Calculated properties

formula	system	method	isotropic ¹⁴N hyperfine coupling a [MHz]	axial ¹⁴N hyperfine coupling b (A∥ = a + 2b) [MHz]	quadrupole coupling eQVzz/h of ¹⁴N [MHz]	net spin on the atom (in its Voronoi cell) [electrons]
wurtzite aluminium nitride	Ga(Al)–N(i) center, charge +1, spin 1, about Cs symmetry, nucleus: N with 1 N at 1.27 Å and 2 Al at 1.88 Å, part of the defect, 1.27 Å from the atom with the most spin	PBEsol on HSE06 geometries	4.60	10.1	-1.04	0.726
alpha-gallium(III) nitride	Pt(Ga) defect, charge -1, spin 1, about C3v symmetry, nucleus: N with 3 Ga at 1.90 to 1.91 Å and 1 Pt at 2.18 Å, 2.18 Å from the atom with the most spin, mean of 3 alike	PBEsol on HSE06 geometries	13.5	4.24	0.72	0.199